DFT results

compound, symmetry, case, theory, remark, surface energy σ [J/m^2], experiment
Mg2Ti3O8, C2/m, "(100) surface, 4.9 Å film", SevenNet-0 (machine-learned potential), -, 0.80, -
(001)-oriented scheelite-type RbTcO₄ surface, -, 9.8 Å thick film, MS2, doubtful: it includes the strain energy of another functional's geometry, 0.14, -
(0001)-oriented Mn₃Pt surface, No. 194, 5.9 Å thick film, MACE-MPA-0 (machine-learned potential), -, 1.64, -
(112̄0)-oriented NbWCN surface, No. 156, 7.3 Å thick film, GGA-PBEsol, -, 3.55, -
(100)-oriented TaWN₂ surface, No. 44, 4.3 Å thick film, optB88-vdW, doubtful: it includes the strain energy of another functional's geometry, 2.92, -
(010)-oriented SnGeO₄ surface, No. 65, 6.6 Å thick film, BLYP, doubtful: it includes the strain energy of another functional's geometry, 0.50, -
(100)-oriented TiNbO₄ surface, No. 119, 5.9 Å thick film, BLYP, doubtful: it includes the strain energy of another functional's geometry, 0.60, -
(112̄0)-oriented TaNbC₂ surface, No. 166, 6.3 Å thick film, r²SCAN, -, 3.37, -
(0001)-oriented C40 TaSi₂ surface, No. 181, 8.7 Å thick film, r2SCAN+rVV10, doubtful: it includes the strain energy of another functional's geometry, 2.74, -
(001)-oriented scheelite-type CaWO₄ surface, -, 8.6 Å thick film, GGA-PBEsol, doubtful: it includes the strain energy of another functional's geometry, 0.58, -
(112̄0)-oriented delta-WN surface, No. 187, 10.0 Å thick film, GGA-PBEsol, -, 2.07, -
(110)-oriented CuSn₄ surface, No. 68, 5.6 Å thick film, GGA-PBE, -, 0.34, -
(112̄0)-oriented RbScO₂ surface, No. 166, 4.8 Å thick film, GGA-PBE, doubtful: it includes the strain energy of another functional's geometry, 0.83, -
(010)-oriented ZrTiSi₂ surface, No. 11, 7.4 Å thick film, GGA-PBEsol, doubtful: it includes the strain energy of another functional's geometry, 2.06, -
(010)-oriented In₂GaPAs₂ surface, No. 8, 6.2 Å thick film, GGA-PBEsol, -, 0.66, -
Mn2CoNi, P4/mmm, "(110) surface, 6.1 Å film", GGA-PBEsol, -, 2.44, -
(110)-oriented BPC₂ surface, No. 17, 11.4 Å thick film, GGA-PBEsol, -, 2.09, -
LiCd, Fd-3m, "(111) surface, 11.2 Å film", PET-OMAD-S (machine-learned potential), -, 0.68, -
(112̄0)-oriented MoP surface, No. 187, 6.5 Å thick film, RPBE, doubtful: it includes the strain energy of another functional's geometry, 2.12, -
(010)-oriented Mg₃ZnO₄ surface, No. 12, 6.0 Å thick film, MACE-MPA-0 (machine-learned potential), -, 1.82, -
ScSn3, P63/mmc, "(0001) surface, 8.4 Å film", PET-OMAD-S (machine-learned potential), -, 0.37, -
(110)-oriented B1 RbBr surface, -, 9.9 Å thick film, r2SCAN+D4, doubtful: it includes the strain energy of another functional's geometry, 0.25, -
(100)-oriented KLaC₂O₆ surface, No. 31, 5.1 Å thick film, GGA-PBEsol, -, 0.67, -
orthorhombic CoTe2, Pnnm, "(010) surface, 12.6 Å film", GGA-PBE, -, 0.33, -
(110)-oriented K surface, No. 229, 11.2 Å thick film, WC, doubtful: it includes the strain energy of another functional's geometry, 0.12, "K (bcc, Im-3m): mean surface energy 0.149 J/m²"
(112̄0)-oriented Mn₂NiAuSb₂ surface, No. 160, 4.3 Å thick film, GGA-PBEsol, -, 1.03, -
(010)-oriented In₂GaAsSb₂ surface, No. 44, 13.3 Å thick film, LDA, doubtful: it includes the strain energy of another functional's geometry, 0.55, -
galena (PbS), Fm-3m, "(110) surface, 8.5 Å film", rSCAN, doubtful: it includes the strain energy of another functional's geometry, 0.31, -
(100)-oriented Ru₂NiSi₆ surface, No. 71, 5.8 Å thick film, r²SCAN, -, 1.42, -
(001)-oriented fcc Ni surface, -, 5.3 Å thick film, vdW-DF-cx, doubtful: it includes the strain energy of another functional's geometry, 2.72, "Ni (fcc, Fm-3m): mean surface energy 2.27 J/m² (value for 0 K)"
(111)-oriented cuprite Cu₂O surface, -, 4.9 Å thick film, GGA-PBEsol, -, 0.91, -
(112̄0)-oriented GaAlP₂ surface, No. 160, 5.8 Å thick film, GGA-PBE, doubtful: it includes the strain energy of another functional's geometry, 0.90, -